Calculated properties

an O vacancy near the interface of SiO2 on the polar faces of Al0.25Ga0.75N, 1.4 Å into the amorphous SiO2 from interface 1, the metal face, (0001), of Al0.25Ga0.75N against SiO2, at a site bonded to 1 Ga + 2 Si
functional: HISS
remark: one site in one model; a metastable level in HSE06; includes a wider rearrangement of the stack; not converged with the cell's size; the same calculation in HSE06 missed its lab check
0/-1 CTL relative to the Al$_{0.25}$Ga$_{0.75}$N VBM: 4.29 eV